compound & symmetry & case & method & result \\
\hline
CaBeAsH & P3m1 & keeping the CaBePH lattice & PBEsol & calculated E$_g$^dir 1.909 eV \\
Pt$_3$AuPd$_2$Cu$_6$ & I4mm & (100) plane strained biaxially by +1.5% & PBEsol & V/N 13.5 Å3/atom \\